Relaxed structures from a DFT study of Al on Zn's site at the threading screw (c-type) dislocation in ZnO (P63mc)

They can include metastable forms and reference structures, such as a clean host or a free molecule. Learned potentials proposed many of the starting structures, and made any amorphous part.

The defect in the dipole's cell (AlO336Zn335, charge +1), relaxed in r2SCAN:
672
Lattice="17.7143 -19.567 2.6031 20.9673 19.567 -2.603 0 0 10.4225" pbc="T T T"
O 27.65 12.123 -1.488
O 18.051 12.102 -1.396
O 16.46 14.865 -1.381
O 21.236 12.127 -1.265
O 24.449 12.129 -1.296
O 19.621 14.959 -1.156
Zn 14.753 10.234 -1.066
O 22.839 14.952 -1.102
Zn 16.393 7.475 -0.86
Zn 27.7 10.248 -0.906
Zn 16.381 12.974 -0.852
Zn 26.09 7.439 -0.762
Zn 18.005 10.231 -0.793
O 21.216 17.765 -0.835
Zn 19.611 7.436 -0.67
Zn 21.228 10.246 -0.677
Zn 24.467 10.249 -0.713
Zn 26.09 13.048 -0.704
Zn 17.991 4.649 -0.585
Zn 22.851 7.447 -0.639
Zn 22.847 13.046 -0.595
Zn 19.609 13.051 -0.646
Zn 24.488 4.649 -0.528
Zn 21.234 4.653 -0.479
Zn 17.971 15.839 -0.542
Zn 21.223 15.837 -0.402
Zn 19.631 1.877 -0.239
Zn 22.879 1.874 -0.223
O 5.114 4.654 -0.117
O 32.227 1.859 0.047
Zn 24.443 -0.884 0.138
Zn 1.856 0.906 0.092
Zn 5.102 0.897 0.089
Zn 37.274 0.896 0.141
O 8.296 4.775 0.08
Zn 14.602 -0.887 0.177
Zn 8.305 0.852 0.184
O 9.764 2.128 0.167
O 34 4.64 0.238
O 29.108 -2.115 0.302
Zn 27.651 -0.839 0.292
Zn 33.921 0.874 0.268
O 9.988 7.459 0.415
Zn 16.347 -3.663 0.512
Zn 6.718 3.669 0.494
Zn 26.056 -3.664 0.571
O 11.645 4.645 0.598
O 11.595 10.261 0.567
O 30.975 -4.646 0.711
Zn 11.535 1.544 0.747
O 30.785 4.641 0.746
O 13.212 7.465 0.782
Zn 13.132 -3.585 0.852
Zn 30.885 -1.563 0.87
Zn 9.822 3.924 0.919
Zn 8.275 6.579 0.851
O 29.242 7.451 0.936
O 14.809 10.272 0.915
Zn 27.604 -6.575 0.954
Zn 29.157 -3.93 1.034
Zn 32.465 3.581 0.95
O 8.279 -4.611 1.087
O 13.445 1.992 1.075
O 14.834 4.694 1.131
O 16.426 7.467 1.119
O 27.632 10.246 1.073
O 16.402 13.1 1.123
Zn 11.566 -6.492 1.24
O 32.778 -2.007 1.182
O 9.955 -1.71 1.195
O 27.652 4.608 1.228
Zn 11.535 6.523 1.213
O 26.034 7.437 1.215
O 18.02 10.277 1.184
Zn 30.866 -6.531 1.333
O 29.333 1.738 1.325
O 19.613 7.437 1.308
O 22.825 7.446 1.341
O 21.22 10.27 1.302
O 24.431 10.271 1.266
O 19.615 13.101 1.332
O 26.037 13.093 1.277
Zn 9.952 -9.316 1.387
O 5.098 -4.613 1.402
O 17.995 4.608 1.395
Zn 30.916 6.503 1.367
Zn 13.136 9.334 1.384
O 22.825 13.088 1.383
O 17.993 15.918 1.436
Zn 9.973 -3.686 1.503
O 21.215 4.618 1.501
O 24.437 4.626 1.454
Zn 29.304 9.324 1.549
Zn 8.35 -6.505 1.614
O 6.706 -1.807 1.574
O 26.04 1.833 1.633
Zn 13.146 3.824 1.649
Zn 14.752 6.583 1.649
Zn 14.736 12.131 1.553
O 21.211 15.895 1.576
O 3.489 -1.806 1.737
O 35.694 -1.771 1.726
O 16.358 1.767 1.656
O 19.597 1.804 1.743
Zn 29.322 3.699 1.66
Zn 27.696 6.525 1.728
Zn 16.365 9.344 1.702
Zn 32.492 -3.849 1.751
O 22.837 1.813 1.76
Zn 26.063 9.316 1.81
Zn 17.975 12.134 1.836
Zn 27.665 12.089 1.751
Zn 16.324 14.945 1.817
Zn 17.971 6.516 1.899
Zn 19.595 9.32 1.89
Zn 22.831 9.329 1.93
Zn 24.451 12.126 1.935
Zn 6.757 -3.737 2
Zn 16.334 3.72 1.988
Zn 21.212 6.525 2.01
Zn 24.449 6.532 1.964
Zn 21.208 12.126 1.965
O 17.931 -0.995 2.078
O 21.208 -0.979 2.076
O 24.472 -0.974 2.128
O 1.854 0.985 2.076
O 5.122 0.988 2.078
O 37.258 0.995 2.125
Zn 26.075 3.759 2.081
Zn 19.574 14.926 2.079
Zn 22.827 14.913 2.128
Zn 3.504 -3.731 2.17
O 14.567 -1.051 2.212
O 8.349 1.018 2.186
Zn 19.582 3.732 2.174
Zn 22.83 3.738 2.196
O 27.701 -0.96 2.309
Zn 8.258 -0.92 2.269
Zn 11.058 -0.638 2.255
Zn 30.456 0.651 2.337
Zn 14.635 0.957 2.278
Zn 27.615 0.979 2.289
O 33.884 1.038 2.297
O 19.568 -14.916 2.433
O 19.581 -3.753 2.361
O 22.838 -3.747 2.391
Zn 5.119 -0.952 2.435
Zn 33.986 -0.977 2.37
Zn 17.963 0.945 2.448
Zn 21.19 17.693 2.388
O 16.292 -14.925 2.532
O 16.326 -3.756 2.491
Zn 1.879 -0.946 2.487
Zn 37.315 -0.946 2.498
Zn 21.209 0.951 2.487
Zn 24.449 0.964 2.477
O 6.743 3.76 2.485
O 17.948 -12.137 2.625
O 21.199 -12.12 2.594
O 19.581 -9.328 2.631
O 17.965 -6.532 2.602
O 21.206 -6.526 2.551
O 26.093 -3.733 2.565
O 24.419 -12.077 2.716
O 16.344 -9.345 2.749
O 22.817 -9.304 2.668
O 24.459 -6.524 2.659
O 11.543 1.124 2.692
O 14.702 -12.125 2.817
O 14.724 -6.575 2.808
O 13.081 -3.798 2.84
Zn 16.296 -1.809 2.843
Zn 19.569 -1.831 2.793
Zn 22.823 -1.826 2.822
O 30.914 -1.085 2.82
Zn 3.489 1.831 2.799
O 8.343 6.571 2.827
O 26.071 -9.328 2.861
O 27.681 -6.544 2.932
Zn 6.712 1.829 2.906
Zn 35.643 1.8 2.913
O 32.387 3.777 2.946
O 9.946 3.853 2.872
Zn 17.955 -15.882 3.009
Zn 21.195 -15.885 2.987
O 13.097 -9.323 3.016
O 29.29 -3.816 2.985
Zn 26.052 -1.807 2.964
O 9.986 9.321 3.016
O 11.462 -12.121 3.137
Zn 17.975 -4.625 3.113
Zn 21.2 -4.624 3.06
Zn 5.092 4.635 3.103
Zn 14.718 -15.908 3.188
Zn 19.587 -13.084 3.176
Zn 22.804 -13.082 3.223
Zn 19.595 -7.446 3.221
O 11.492 -6.507 3.22
Zn 24.429 -4.621 3.155
Zn 9.815 1.922 3.213
O 11.598 6.496 3.196
Zn 16.358 -13.093 3.284
Zn 17.988 -10.28 3.294
Zn 21.2 -10.262 3.257
Zn 16.392 -7.464 3.342
Zn 22.808 -7.426 3.254
O 30.926 -6.491 3.316
Zn 14.777 -4.675 3.309
Zn 29.172 -1.888 3.315
Zn 24.398 -10.231 3.382
O 9.883 -9.311 3.365
Zn 26.011 -7.455 3.447
Zn 13.196 -1.935 3.4
Zn 8.249 4.684 3.385
Zn 34.111 4.66 3.401
O 30.82 6.476 3.353
O 13.204 9.293 3.363
Zn 13.139 -13.08 3.541
Zn 14.766 -10.264 3.483
Zn 27.589 -4.663 3.48
O 9.766 -3.834 3.473
Zn 32.568 1.93 3.489
O 29.245 9.31 3.53
O 14.817 12.108 3.53
Zn 27.639 -10.242 3.641
Zn 13.167 -7.451 3.642
O 8.25 -6.545 3.594
O 13.142 3.585 3.617
O 14.789 6.457 3.624
Zn 9.921 7.447 3.632
O 32.482 -3.596 3.719
O 29.073 3.669 3.708
O 27.617 6.531 3.712
O 16.411 9.284 3.679
O 27.631 12.111 3.73
Zn 11.553 -10.262 3.799
Zn 29.246 -7.434 3.759
Zn 11.546 -4.618 3.81
O 26.027 9.32 3.789
Zn 11.537 10.257 3.801
O 18.026 12.112 3.811
O 16.438 14.941 3.789
Zn 11.474 4.639 3.851
Zn 30.88 4.613 3.942
O 18.004 6.461 3.878
O 24.425 6.489 3.945
O 19.623 9.29 3.867
O 22.83 9.309 3.909
O 21.229 12.127 3.945
O 24.44 12.143 3.914
Zn 9.952 -7.449 4.011
Zn 30.811 -4.64 3.958
O 6.676 -3.645 3.99
O 11.348 -1.378 3.963
O 16.375 3.643 3.966
O 21.22 6.48 3.988
Zn 13.12 7.437 4.03
O 3.461 -3.671 4.149
O 30.584 1.408 4.105
O 26.006 3.676 4.067
Zn 14.749 10.237 4.147
O 19.617 14.949 4.062
O 22.841 14.956 4.108
O 8.176 -0.79 4.25
O 19.596 3.672 4.152
O 22.812 3.673 4.175
Zn 29.301 7.458 4.159
Zn 9.556 -2.138 4.343
O 14.622 0.839 4.278
O 27.669 1.015 4.264
Zn 12.781 1.726 4.335
Zn 14.689 4.607 4.324
Zn 16.349 7.428 4.347
Zn 27.686 10.238 4.315
Zn 16.365 13.042 4.324
Zn 8.273 -4.757 4.368
Zn 32.156 -1.754 4.446
O 5.053 -0.874 4.415
O 33.966 -0.841 4.368
O 17.949 0.888 4.426
Zn 17.978 10.234 4.408
O 21.222 17.76 4.37
O 1.841 -0.887 4.466
O 37.277 -0.885 4.474
O 21.208 0.893 4.467
O 24.445 0.886 4.462
Al 29.017 2.093 4.53
Zn 27.583 4.767 4.49
Zn 19.583 7.437 4.536
Zn 26.045 7.482 4.453
Zn 21.21 10.247 4.534
Zn 24.447 10.267 4.5
Zn 26.082 13.06 4.509
Zn 5.1 -4.649 4.628
Zn 17.939 4.635 4.628
Zn 22.821 7.459 4.575
Zn 19.596 13.04 4.564
Zn 22.837 13.051 4.616
Zn 21.193 4.656 4.731
Zn 24.416 4.673 4.691
Zn 17.969 15.819 4.682
O 16.358 -1.877 4.832
O 19.608 -1.874 4.775
O 22.877 -1.869 4.806
O 3.514 1.878 4.781
Zn 16.25 1.852 4.787
Zn 21.222 15.834 4.804
Zn 6.672 -1.867 4.896
Zn 35.604 -1.864 4.862
O 6.811 1.866 4.891
Zn 26.027 1.9 4.949
O 35.688 1.876 4.901
O 17.942 -15.809 4.99
O 21.203 -15.813 4.967
O 21.231 -4.645 5.041
Zn 3.464 -1.876 4.974
O 26.178 -1.829 4.96
Zn 19.564 1.872 4.964
Zn 22.817 1.879 4.994
O 17.972 -4.649 5.093
O 24.502 -4.632 5.14
O 10.14 1.885 5.144
O 5.146 4.646 5.087
O 14.679 -15.822 5.168
O 19.587 -13.035 5.155
O 22.829 -13.025 5.204
O 21.216 -10.233 5.237
O 19.599 -7.442 5.2
O 22.85 -7.423 5.234
O 16.331 -13.042 5.264
O 17.98 -10.26 5.272
O 16.38 -7.488 5.32
O 14.791 -4.773 5.289
O 29.508 -1.872 5.257
Zn 17.986 -0.891 5.3
Zn 21.228 -0.9 5.304
Zn 1.888 0.904 5.305
Zn 5.145 0.897 5.306
Zn 37.334 0.892 5.349
Zn 17.949 -17.733 5.421
O 24.451 -10.218 5.359
O 26.093 -7.441 5.424
O 13.328 -2.122 5.376
Zn 24.48 -0.885 5.36
Zn 14.785 -0.845 5.393
Zn 8.487 0.891 5.39
O 32.685 2.116 5.431
O 8.405 4.654 5.355
O 34.128 4.769 5.38
O 13.09 -13.013 5.517
O 14.723 -10.239 5.462
O 27.75 -4.637 5.453
Zn 27.832 -0.989 5.543
Zn 34.154 0.826 5.49
O 13.097 -7.46 5.625
Zn 19.603 -3.678 5.594
Zn 22.84 -3.679 5.62
O 10.003 7.447 5.612
Zn 19.582 -14.939 5.663
O 29.335 -7.453 5.739
Zn 16.368 -3.664 5.703
Zn 6.739 3.666 5.724
Zn 16.348 -14.949 5.767
Zn 21.197 -12.116 5.825
O 11.485 -10.267 5.781
Zn 17.994 -6.482 5.828
Zn 21.211 -6.478 5.785
O 11.445 -4.64 5.808
Zn 26.073 -3.661 5.801
O 11.634 4.642 5.824
O 11.597 10.249 5.78
Zn 17.983 -12.14 5.858
Zn 19.596 -9.301 5.863
Zn 22.808 -9.281 5.904
Zn 24.442 -6.47 5.893
O 30.973 -4.653 5.933
O 30.809 4.651 5.925
Zn 14.77 -12.119 6.036
Zn 24.394 -12.093 5.962
Zn 16.396 -9.336 5.983
O 9.877 -7.458 5.994
Zn 11.555 -1.536 5.957
Zn 8.329 6.495 6.046
O 13.201 7.44 6.006
Zn 26.036 -9.302 6.091
Zn 14.811 -6.577 6.059
Zn 27.663 -6.49 6.148
Zn 13.267 -3.917 6.128
Zn 30.997 1.548 6.129
Zn 9.955 3.588 6.064
O 29.234 7.473 6.14
O 14.809 10.246 6.125
Zn 13.159 -9.327 6.245
Zn 29.309 -3.602 6.17
Zn 32.632 3.918 6.241
O 8.257 -4.687 6.344
O 9.646 -1.986 6.286
O 29.044 2.069 6.294
O 14.813 4.609 6.296
O 16.411 7.433 6.323
O 27.647 10.288 6.293
O 16.451 13.008 6.303
Zn 11.544 -12.137 6.375
Zn 11.555 -6.517 6.423
O 13.139 1.713 6.405
O 26.023 7.475 6.432
O 18.031 10.231 6.385
O 32.482 -1.73 6.504
O 27.612 4.704 6.46
Zn 11.521 6.494 6.45
O 19.62 7.423 6.515
O 21.229 10.264 6.514
O 24.433 10.285 6.478
O 19.631 13.086 6.544
O 26.055 13.11 6.488
Zn 9.953 -9.323 6.596
Zn 30.856 -6.509 6.572
O 5.095 -4.601 6.608
O 17.997 4.61 6.612
Zn 30.913 6.54 6.561
O 22.831 7.442 6.554
Zn 13.137 9.312 6.592
O 22.838 13.092 6.595
Zn 13.117 3.69 6.714
O 21.227 4.612 6.712
O 24.447 4.614 6.67
Zn 14.753 12.108 6.745
O 18.028 15.916 6.67
Zn 32.464 -3.715 6.82
O 16.39 1.809 6.785
Zn 14.74 6.506 6.822
Zn 29.311 9.347 6.763
O 21.242 15.897 6.783
Zn 8.338 -6.575 6.862
Zn 9.945 -3.818 6.86
O 6.733 -1.761 6.869
O 35.719 -1.813 6.858
O 19.614 1.807 6.947
O 26.132 1.776 6.924
Zn 16.364 9.312 6.902
O 3.495 -1.799 6.956
O 22.867 1.804 6.976
Zn 29.308 3.891 6.995
Zn 27.682 6.6 6.991
Zn 26.073 9.355 7.03
Zn 18.016 12.074 7.048
Zn 17.971 6.518 7.108
Zn 19.612 9.302 7.101
Zn 22.844 9.326 7.142
Zn 24.471 12.141 7.147
Zn 16.446 14.794 7.066
Zn 6.755 -3.713 7.201
Zn 16.334 3.739 7.21
Zn 21.219 6.518 7.221
Zn 24.457 6.527 7.177
Zn 21.23 12.119 7.178
O 17.971 -0.984 7.288
O 21.239 -0.978 7.287
O 24.518 -0.985 7.34
O 1.876 0.985 7.288
O 5.155 1.001 7.291
O 37.289 0.985 7.338
Zn 26.091 3.738 7.291
Zn 19.619 14.91 7.287
Zn 22.859 14.917 7.339
O 17.965 -17.686 7.403
Zn 3.505 -3.726 7.387
O 14.743 -1.012 7.394
O 8.521 1.055 7.425
Zn 19.589 3.733 7.38
Zn 22.839 3.732 7.415
Zn 8.456 -0.951 7.491
O 27.878 -1.011 7.542
Zn 12.031 0.645 7.465
Zn 14.833 0.926 7.479
O 34.054 1.003 7.484
O 19.593 -14.915 7.644
O 19.603 -3.748 7.575
O 22.857 -3.749 7.6
Zn 34.176 -0.939 7.577
Zn 31.358 -0.692 7.567
Zn 17.978 0.958 7.644
Zn 27.822 0.988 7.6
Zn 21.254 17.691 7.606
O 16.334 -14.914 7.747
O 16.346 -3.754 7.694
Zn 37.323 -0.957 7.695
Zn 1.88 -0.945 7.699
Zn 5.127 -0.939 7.661
Zn 21.227 0.952 7.696
Zn 24.487 0.955 7.7
O 6.759 3.759 7.704
O 17.97 -12.13 7.837
O 21.22 -12.125 7.805
O 19.595 -9.328 7.843
O 17.979 -6.532 7.809
O 21.219 -6.53 7.763
O 26.11 -3.732 7.779
O 24.461 -12.122 7.937
O 22.836 -9.318 7.882
O 24.467 -6.521 7.872
O 11.55 -1.119 7.901
O 14.748 -12.076 8.015
O 16.365 -9.328 7.96
O 14.747 -6.563 8.036
Zn 19.603 -1.825 8.009
Zn 22.857 -1.828 8.031
O 30.87 1.087 7.999
Zn 3.514 1.835 8.006
O 8.357 6.573 8.021
O 26.078 -9.337 8.068
O 27.697 -6.561 8.124
O 13.144 -3.848 8.08
Zn 16.38 -1.823 8.116
Zn 26.126 -1.796 8.147
Zn 6.791 1.812 8.056
O 10.007 3.8 8.052
Zn 17.983 -15.883 8.223
Zn 21.219 -15.884 8.196
O 13.104 -9.31 8.225
O 29.345 -3.783 8.161
Zn 35.714 1.818 8.187
O 32.477 3.812 8.188
O 9.98 9.315 8.228
Zn 17.998 -4.627 8.313
Zn 21.221 -4.627 8.272
Zn 5.108 4.624 8.326
Zn 14.754 -15.902 8.379
Zn 19.603 -13.084 8.389
Zn 22.821 -13.091 8.438
O 11.48 -12.102 8.357
Zn 19.607 -7.447 8.431
O 11.491 -6.489 8.406
Zn 24.448 -4.618 8.379
Zn 13.277 -1.916 8.421
O 11.596 6.506 8.431
Zn 16.377 -13.082 8.491
Zn 18.001 -10.276 8.508
Zn 21.212 -10.266 8.469
Zn 22.822 -7.436 8.464
Zn 32.613 1.888 8.547
Zn 8.309 4.673 8.522
O 30.844 6.482 8.541
Zn 24.419 -10.263 8.587
O 9.886 -9.284 8.577
Zn 16.415 -7.458 8.569
Zn 26.025 -7.459 8.645
O 30.925 -6.51 8.552
Zn 14.841 -4.676 8.594
Zn 27.643 -4.668 8.617
Zn 9.892 1.937 8.614
O 13.204 9.305 8.573
Zn 14.784 -10.229 8.699
Zn 29.236 -1.938 8.747
O 13.323 3.835 8.684
Zn 34.183 4.666 8.69
O 29.252 9.297 8.741
O 14.828 12.1 8.728
Zn 13.197 -12.99 8.769
Zn 27.64 -10.26 8.849
Zn 13.169 -7.436 8.842
O 8.303 -6.451 8.838
O 32.652 -3.845 8.788
O 9.95 -3.579 8.83
O 14.84 6.544 8.803
O 29.304 3.573 8.934
Zn 9.918 7.444 8.854
O 16.431 9.316 8.883
Zn 11.556 -10.236 9.012
Zn 29.244 -7.447 8.979
Zn 11.543 4.619 9.023
O 27.666 6.454 8.964
O 26.049 9.294 9.006
Zn 11.532 10.244 9.009
Zn 11.617 -4.631 9.062
Zn 30.876 -4.631 9.135
O 18.025 6.473 9.09
O 19.641 9.286 9.08
O 22.843 9.301 9.12
Zn 9.971 -7.426 9.244
O 6.716 -3.638 9.179
O 11.741 1.379 9.176
O 16.416 3.647 9.2
Zn 30.971 4.635 9.191
O 21.241 6.477 9.199
O 24.45 6.473 9.154
Zn 13.137 7.446 9.222
O 31.08 -1.372 9.295
O 26.081 3.658 9.264
O 3.495 -3.669 9.365
O 19.634 3.673 9.36
O 22.856 3.674 9.391
Zn 29.326 7.443 9.382
Zn 8.402 -4.599 9.536
Zn 10.313 -1.718 9.546
O 8.473 -0.833 9.491
O 14.915 0.793 9.46
Zn 6.741 -7.418 9.561
O 5.147 -0.882 9.638
O 34.234 -0.798 9.555
O 18.041 0.878 9.624
O 27.853 0.864 9.599
Zn 13.533 2.139 9.554
Zn 14.817 4.757 9.579
Zn 32.871 -2.159 9.66
O 1.896 -0.887 9.678
O 37.361 -0.875 9.674
O 21.26 0.893 9.675
O 24.513 0.892 9.676
Zn 29.697 1.735 9.689
Zn 27.759 4.611 9.665
Zn 5.151 -4.629 9.841
O 19.577 -1.872 9.991
O 22.844 -1.872 10.013
Zn 6.844 -1.846 9.999
O 3.48 1.88 9.988
O 6.732 1.882 10.045
O 16.279 -1.863 10.101
O 26.095 -1.862 10.131
Zn 16.419 1.869 10.105
Zn 26.186 1.863 10.066
O 17.959 -15.813 10.204
O 21.215 -15.808 10.176
Zn 3.533 -1.868 10.177
Zn 35.761 -1.876 10.176
O 35.58 1.857 10.173
O 17.941 -4.643 10.297
O 21.209 -4.645 10.252
O 14.705 -15.821 10.37
O 19.585 -13.031 10.367
O 22.826 -13.036 10.417
O 21.205 -10.235 10.448
O 19.579 -7.437 10.412
O 22.83 -7.431 10.443
O 24.47 -4.644 10.359
O 12.951 -1.884 10.351
O 16.336 -13.033 10.473
O 17.963 -10.242 10.487
O 16.338 -7.443 10.545
Zn 17.944 -0.893 10.516
Zn 21.203 -0.899 10.515
Zn 17.973 -17.737 10.638
O 24.434 -10.237 10.563
O 26.048 -7.487 10.624
O 27.64 -4.766 10.599
O 14.683 -4.653 10.564
O 13.114 -13.019 10.746
O 14.72 -10.23 10.678
O 13.082 -7.448 10.822
Zn 19.582 -3.679 10.803
Zn 22.82 -3.679 10.832
Zn 19.596 -14.936 10.875
Zn 16.37 -14.939 10.969
Zn 21.2 -12.118 11.036
O 11.488 -10.256 10.99
O 29.318 -7.459 10.963
Zn 17.979 -6.473 11.046
Zn 21.198 -6.478 10.994
O 11.454 -4.642 11.035
Zn 17.985 -12.125 11.068
Zn 19.59 -9.297 11.075
Zn 22.802 -9.289 11.111
Zn 24.424 -6.481 11.098
Zn 24.401 -12.113 11.16
Zn 16.383 -9.301 11.196
O 9.887 -7.446 11.22
Zn 14.787 -12.103 11.263
Zn 26.015 -9.337 11.303
Zn 14.756 -6.493 11.256
Zn 13.158 -9.306 11.459
Zn 11.558 -12.126 11.58
O 17.923 -17.689 12.62
